| crystal | system | theory | remark | result |
|---|---|---|---|---|
| a-SiO<sub>2</sub> with OH coverage of 4.1 nm⁻² | Ge atom (in Cl2Ge; bonded to 2 Cl, and to 2 O of the surface) of the adsorbed product of the step O-H* + O-GeCl3* → (O)2GeCl2* + HCl (earlier: GeCl4 binds at O-H and loses Cl as HCl), adsorption density 0.69 nm⁻² | HSE06 ΔSCF on r2SCAN+rVV10 geometries | its lab check passed, but had no case like this; one small patch, and a learned potential made the glass; the surface is metastable, as it has a lower form; a 3p hole stands in for the 3d one; the product may have lower forms | Ge 3d5/2 binding energy (referenced to the vacuum level of the adsorbate-free surface, calibrated to one measured line) 38.70 eV |
| bare Ge(100), with buckled dimers (p(2×2)) | surface Ge atom (bonded to 3 Ge, and to Si of the adsorbate; 0.4 Å below the adsorbate-free surface's top heavy atom) beside the adsorbed product of the step SiH2(NEt2)2 → SiH2(NEt2)* + NEt2*, coverage 0.78 per nm² | HSE06 ΔSCF on r2SCAN+rVV10 geometries | its lab check passed, but had no case like this; a 3p hole stands in for the 3d one; the product may have lower forms | Ge 3d5/2 binding energy (referenced to the vacuum level of the adsorbate-free surface, calibrated to one measured line) 33.56 eV; germanium 3d5/2 core-electron binding energy shift (ΔCEBE) from the same level in the substrate -0.26 eV |